Hf-N scission by OH⁻ at an oxidized Hf nitride surface (aqueous, cluster model Hf(OH)3-NHHf(OH)3) (extra explicit H2O: 3, etchant: 1 mol/L, reaction type: hydrolysis) was studied in r2SCAN-D4/SMD//B3LYP-D4 (remark: this method missed its lab check; the metal has fewer neighbors than in many solids, so may react far more easily than its film; the metal may hold too few waters; ωB97M-V's barriers on metals are below measured ones; forms with a further bridge, which can be much lower, were left out), where its Gibbs energy barrier at 25 °C (largest rise from the reactants or any minimum reached first) equals 41.7 kJ/mol and its log10 of the Eyring rate per bond in s⁻¹ (25 °C, 1 mol/L of etchant) equals 5.5. the aqueous cleavage of the Si-O bond of SiF2-O in the ring SiF2O(SiH2O) (a cluster model of strained SiO2) by acid hydrolysis with H3O⁺ (3 additional explicit H₂O, etchant at 1 mol L⁻¹, associative reaction path) was studied in DLPNO-CCSD(T)/CBS//B3LYP-D4 plus ωB97M-V/SMD solvation (remark: this method missed its lab check; rough, as its top isn't a saddle; probably too high, as the hydronium must stay beside the bond), where its Gibbs energy barrier at 25 °C (largest rise from the reactants or any minimum reached first) equals 38.1 kJ/mol and its log10 of the Eyring rate per bond in s⁻¹ (25 °C, 1 mol/L of etchant) equals 6.1. Within LC-ωPBE-D3(BJ)/SMD//B3LYP-D4, the SiH2-Si + OH⁻ reaction in water (Si–Si cleavage, (100)-like edge of the H-capped Si10 cage) (extra explicit waters: 3, etchant: 1 M, mechanism: direct (no adduct), path: alternative to the lowest found) (remark: this method missed its lab check) is found to have a Gibbs energy barrier at 25 °C (largest rise from the reactants or any minimum reached first) of 74.6 kJ/mol. Within PBE0-D3(BJ)/SMD//B3LYP-D4, the Si-N bond-breaking reaction in wet etching of silicon nitride by aqueous HF plus H3O⁺ (cluster model Si(NH2)3-NHSi(OH)3) (with 3 extra water molecules treated explicitly, 1 mol L⁻¹ preassembled etchant, via an associative pathway) (remark: this method missed its lab check; probably overstates the barrier, as another protonated group would leave first; another path, with a much lower barrier, may be taken instead; ωB97M-V's Si-N barriers are far below those from measured etch rates) is found to have a Gibbs energy barrier at 25 °C (largest rise from the reactants or any minimum reached first) of 67.7 kJ/mol and a log10 of the Eyring rate per bond in s⁻¹ (25 °C, 1 mol/L of preassociated etchant) of 0.9. the aqueous cleavage of the Si-O bond of Si(CH3)(OCH3)(CH2OC(O)(C(CH3)(=CH2)))-OCH3 by OH⁻ (3 additional explicit H₂O, etchant at 1 mol L⁻¹, associative reaction path) was studied in r2SCAN-D4/SMD//B3LYP-D4 (remark: this method missed its lab check), where its Gibbs energy barrier at 25 °C (largest rise from the reactants or any minimum reached first) equals 54.0 kJ/mol and its log10 of the Eyring rate per bond in s⁻¹ (25 °C, 1 mol/L of etchant) equals 3.3. Within ωB97M-V/C-PCM//B3LYP-D4, aqueous-phase rupture of the Ga–N linkage in Ga(OH)2(H2O)-NHGa(OH)2(H2O), a cluster mimicking GaN, by HF2⁻ in the presence of NH4⁺ (microsolvated by 3 additional H2O, c(preassociated etchant) = 1 mol/L, entering ligand first adds to the metal center) (remark: this method missed its lab check; the metal has fewer neighbors than in many solids, so may react far more easily than its film; the metal may hold too few waters; ωB97M-V's barriers on metals are below measured ones; forms with a further bridge, which can be much lower, were left out) is found to have a Gibbs energy barrier at 25 °C (largest rise from the reactants or any minimum reached first, even off the path) of 57.0 kJ/mol and a log10 of the Eyring rate per bond in s⁻¹ (25 °C, 1 mol/L of preassociated etchant) of 2.8. Within PBE0-D3(BJ)/SMD//B3LYP-D4, the aqueous cleavage of the Si-O bond of Si(OSi(OH)3)F2-OSi(OH)3 (a cluster model of SiO2) by water (3 further explicit waters, in pure water, an alternative to the lowest path found, associative path) (remark: this method missed its lab check) is found to have a Gibbs energy barrier at 25 °C (largest rise from the reactants or any minimum reached first) of 44.1 kJ/mol. Within DLPNO-CCSD(T)/CBS//B3LYP-D4 plus ωB97M-V/SMD solvation, the aqueous cleavage of the Si-Si bond of SiH2F-SiH3 (a cluster model of silicon) by HF2⁻ (3 further explicit waters, etchant at 1 mol/L, associative path) (remark: this method missed its lab check) is found to have a Gibbs energy barrier at 25 °C (largest rise from the reactants or any minimum reached first) of 73.5 kJ/mol and a log10 of the Eyring rate per bond in s⁻¹ (25 °C, 1 mol/L of etchant) of -0.1. the Si-N cleavage reaction in silicon nitride wet etching by aqueous HF2⁻ (model cluster SiF3-NHSiH3) (plus 3 explicit H2O, etchant conc. 1 M, proceeding associatively on a path other than the lowest found) was studied in ωB97M-V/C-PCM//B3LYP-D4 (remark: this method missed its lab check; the vibrations don't confirm a saddle; ωB97M-V's Si-N barriers are far below those from measured etch rates), where its Gibbs energy barrier at 25 °C (largest rise from the reactants or any minimum reached first) equals 30.1 kJ/mol. Within LC-ωPBE-D3(BJ)/SMD//B3LYP-D4, NH3-promoted Si–N hydrolysis of the silicon nitride model cluster Si(NH2)2F-NHSiH3 in water (3 additional explicit H₂O, etchant at 1 mol L⁻¹, associative reaction path) (remark: this method missed its lab check; probably overstates the barrier, as another protonated group would leave first; another path, with a much lower barrier, may be taken instead; ωB97M-V's Si-N barriers are far below those from measured etch rates) is found to have a Gibbs energy barrier at 25 °C (largest rise from the reactants or any minimum reached first) of 49.8 kJ/mol and a log10 of the Eyring rate per bond in s⁻¹ (25 °C, 1 mol/L of etchant) of 4.1. Within LC-ωPBE-D3(BJ)/SMD//B3LYP-D4, aqueous-phase rupture of the Ti–N linkage in Ti(OH)3-NH2, a molecular model of surface-oxidised titanium nitride, by HF together with H3O⁺ (microsolvated by 3 additional H2O, c(preassociated etchant) = 1 mol/L, entering ligand first adds to the metal center) (remark: this method missed its lab check; the metal has fewer neighbors than in many solids, so may react far more easily than its film; the metal may hold too few waters; ωB97M-V's barriers on metals are below measured ones) is found to have a Gibbs energy barrier at 25 °C (largest rise from the reactants or any minimum reached first) of 43.1 kJ/mol and a log10 of the Eyring rate per bond in s⁻¹ (25 °C, 1 mol/L of preassociated etchant) of 5.2. Within ωB97M-V/C-PCM//B3LYP-D4, the aqueous oxidation of the Si-H bond of Si(SiH3)(PH2)(OH)-H (a cluster model of silicon with phosphorus) by peracetic acid (3 extra explicit H2O, [etchant] = 1 M, one-step oxidation, not the lowest path found) (remark: this method missed its lab check; probably too high, as this functional overestimates saddles with a long O-O bond) is found to have a Gibbs energy barrier at 25 °C (largest rise from the reactants or any minimum reached first) of 137.6 kJ/mol. Within LC-ωPBE-D3(BJ)/SMD//B3LYP-D4, Si–N bond rupture upon H2SO4 attack on the silicon nitride model compound Si(NH2)2F-NHSiH3 in aqueous media (3 extra explicit H2O, [preassociated etchant] = 1 M, associative alternative to the lowest-energy path found) (remark: this method missed its lab check; ωB97M-V's Si-N barriers are far below those from measured etch rates) is found to have a Gibbs energy barrier at 25 °C (largest rise from the reactants or any minimum reached first) of 42.5 kJ/mol. Within LC-ωPBE-D3(BJ)/SMD//B3LYP-D4, the aqueous cleavage of the Si-O bond of Si(OH)F2-OSiH3 (a cluster model of SiO2) by H2PO4⁻ (3 further explicit waters, etchant at 1 mol/L, associative path) (remark: this method missed its lab check) is found to have a Gibbs energy barrier at 25 °C (largest rise from the reactants or any minimum reached first) of 32.8 kJ/mol and a log10 of the Eyring rate per bond in s⁻¹ (25 °C, 1 mol/L of etchant) of 7.0. Within r2SCAN-D4/SMD//B3LYP-D4, the aqueous cleavage of the Si-B bond of SiH2(OH)-BH3⁻ (a cluster model of boron-doped silicon) by water (microsolvated by 3 additional waters, in pure water, direct adduct-free channel) (remark: this method missed its lab check) is found to have a Gibbs energy barrier at 25 °C (largest rise from the reactants or any minimum reached first) of 118.2 kJ/mol and a log10 of the Eyring rate per bond in s⁻¹ (25 °C, in pure water) of -7.9. Within PBE0-D3(BJ)/SMD//B3LYP-D4, Si(SiH3)2(OH)-SiH3 + HF2⁻ + NH4⁺ (aqueous Si–Si cleavage, Si cluster model) (3 extra explicit H2O, [preassociated etchant] = 1 M, associative alternative to the lowest-energy path found) (remark: this method missed its lab check; rough, as a constrained structure stands in for a saddle) is found to have a Gibbs energy barrier at 25 °C (largest rise from the reactants or any minimum reached first) of 85.3 kJ/mol. Within PBE0-D3(BJ)/SMD//B3LYP-D4, the aqueous etch step in which acid hydrolysis with H3O⁺ breaks the Si-N bond of Si(OH)2-NH in silicon nitride modeled as the ring cluster Si(OH)2NH(SiH2NH)2 (etchant conc. 1 M, 3 added explicit waters, 2nd alternate to the lowest path located, associative type) (remark: this method missed its lab check; ωB97M-V's Si-N barriers are far below those from measured etch rates) is found to have a Gibbs energy barrier at 25 °C (largest rise from the reactants or any minimum reached first) of 45.9 kJ/mol. the breaking of the Y-O bond in a cluster model of Y2O3, YF2(H2O)-OY(OH)2(H2O), by aqueous H2O2 along a pathway that preserves the latter's O-O bond (3 addl. explicit H2O, 1 M etchant, alt. path (not lowest found), ligand association at the metal first) was studied in LC-ωPBE-D3(BJ)/SMD//B3LYP-D4 (remark: this method missed its lab check; the metal has fewer neighbors than in many solids, so may react far more easily than its film; the metal may hold too few waters; ωB97M-V's barriers on metals are below measured ones; forms with a further bridge, which can be much lower, were left out), where its Gibbs energy barrier at 25 °C (largest rise from the reactants or any minimum reached first) equals 38.1 kJ/mol. the aqueous cleavage of the Ga-O bond of [Ga(OH)3-OSi(OH)3]⁻ (a cluster model of a silicate of Ga) by water (extra explicit H2O: 3, medium: pure water, reaction: hydrolysis) was studied in r2SCAN-D4/SMD//B3LYP-D4 (remark: this method missed its lab check; the metal has fewer neighbors than in many solids, so may react far more easily than its film; the metal may hold too few waters; ωB97M-V's barriers on metals are below measured ones; forms with a further bridge, which can be much lower, were left out), where its Gibbs energy barrier at 25 °C (largest rise from the reactants or any minimum reached first) equals 67.6 kJ/mol and its log10 of the Eyring rate per bond in s⁻¹ (25 °C, in pure water) equals 0.9. Si–N bond cleavage in Si(CH3)(NH2)2-NHSiH3 (a cluster model of SiCN) by H3PO4 in aqueous solution (3 additional explicit H₂O, etchant at 1 mol L⁻¹, associative reaction path) was studied in ωB97M-V/SMD//B3LYP-D4 (remark: this method missed its lab check; probably overstates the barrier, as another protonated group would leave first; ωB97M-V's Si-N barriers are far below those from measured etch rates), where its Gibbs energy barrier at 25 °C (largest rise from the reactants or any minimum reached first) equals 62.6 kJ/mol and its log10 of the Eyring rate per bond in s⁻¹ (25 °C, 1 mol/L of etchant) equals 1.8. Within ωB97M-V/C-PCM//B3LYP-D4, the aqueous oxidation of the Si-Si bond of Si(OH)-Si under the dimer of a nine-atom cage cut from Si(100) and capped with H (a cluster model of silicon) by peracetic acid (stepwise oxidative pathway, 1 M etchant, 3 added explicit waters) (remark: this method missed its lab check) is found to have a Gibbs energy barrier at 25 °C (largest rise from the reactants or any minimum reached first) of 91.4 kJ/mol and a log10 of the Eyring rate per bond in s⁻¹ (25 °C, 1 mol/L of etchant) of -3.2. Within r2SCAN-D4/SMD//B3LYP-D4, Ge-Si bond oxidation in an aqueous medium with Cl2 as the oxidizing agent (SiGe represented by a GeH2(SiH3)-SiH3 cluster) (extra explicit H2O: 3, etchant: 1 mol/L, mechanism: one-step oxidation) (remark: this method missed its lab check; ωB97M-V's barriers for Ge and SiGe are far above those from measured etch rates) is found to have a Gibbs energy barrier at 25 °C (largest rise from the reactants or any minimum reached first) of 68.9 kJ/mol and a log10 of the Eyring rate per bond in s⁻¹ (25 °C, 1 mol/L of etchant) of 0.7. Within ωB97M-V/SMD//B3LYP-D4, the wet-etch reaction in which aqueous HF2⁻ breaks the Si-Si bond of silicon modeled as a Si(OH)3-SiH3 cluster (4 additional explicit H₂O, etchant at 1 mol L⁻¹, associative reaction path) (remark: this method missed its lab check) is found to have a Gibbs energy barrier at 25 °C (largest rise from the reactants or any minimum reached first) of 49.7 kJ/mol, a log10 of the Eyring rate per bond in s⁻¹ (25 °C, 1 mol/L of etchant) of 4.1 and a log10 of the second-order Eyring rate constant per bond in L mol⁻¹ s⁻¹ (25 °C, dilute limit) of 4.1. HF-induced Ge–H bond breaking in the SiGe model cluster GeH(SiH3)F–H in water (3 additional explicit H₂O, etchant at 1 mol L⁻¹, associative reaction path) was studied in LC-ωPBE-D3(BJ)/SMD//B3LYP-D4 (remark: this method missed its lab check; ωB97M-V's barriers for Ge and SiGe are far above those from measured etch rates), where its Gibbs energy barrier at 25 °C (largest rise from the reactants or any minimum reached first) equals 128.7 kJ/mol and its log10 of the Eyring rate per bond in s⁻¹ (25 °C, 1 mol/L of etchant) equals -9.8.